According to r2SCAN ΔSCF, an O atom (bonded to 2 Si at 1.62 to 1.65 Å with an angle of 127°; 2.8 Å from the defect's centre; 4.3 Å into the amorphous SiO2 from the electrode's outer plane) at N on O's site (1.9 Å into the amorphous SiO2 from the electrode's outer plane) in a stack of amorphous SiO2 capacitor with TiN(001) electrodes and 1.7 excess O atoms per nm² (remark: atoms' shifts narrowly missed their lab check; one small model of the interface; the shift's zero is unsure by a few tenths of an eV) has a core-level O 1s binding-energy shift (relative to the mean line 3 to 5.5 Å from the metal in the amorphous SiO2 without the defect) of -0.25 eV.
At the HSE06 level, a Re_Ga center in Ga1 P1 (net spin 0 μB at charge 0 and 1 μB at charge -1) shows a mass-weighted displacement ΔQ between the charge states (0/-1) of 2.13 amu^½ Å and a largest displacement of an atom between the charge states (0/-1) of 0.13 Å.
According to r²SCAN, AlAs (F-43m) with Be on 6.25% of the Al sites (1.4×10²¹ cm⁻³) (periodic array of neutral dopants, at the undoped r2SCAN lattice, no spin-orbit coupling) (remark: not checked against measurements) has a Fermi level below the valence band edge of 0.224 eV and a Fermi level below the conduction band edge of 2.014 eV.
At the harmonic transition-state theory on RPBE//rev-vdW-DF2 level, the reaction MoF5* + Al* → MoF4* + AlF* on Mo(110) precovered with 14.3 Al per nm² (1.12 nm² cell) (remark: an adsorbed state may be short-lived; it may split as it lands; may be too fast, as any rise to the separated fragments isn't counted) shows a log10 of the forward rate constant in s⁻¹ (200 °C, per site at unit coverages) of 8.3, a log10 of the forward rate constant in s⁻¹ (300 °C, per site at unit coverages) of 9.2 and a log10 of the forward rate constant in s⁻¹ (400 °C, per site at unit coverages) of 9.8.